Calculated properties

r2SCAN ΔSCF on r2SCAN+rVV10 geometries predicts that a surface O atom (bonded to H and 2 Zn; accepting an H bond from O; 0.2 Å above the adsorbate-free surface's top heavy atom) beside the adsorbed product of the step O-H* + InMe3 → O-InMe2* + CH4 on hydroxylated wurtzite ZnO(0001), with 5.6 bridging OH per nm² (coverage 0.92 per nm²) (remark: its lab check passed, but had no case like this; the slab has an unscreened polarization field; the product may have lower forms) has an O 1s final-state shift vs. the substrate line of 1.04 eV.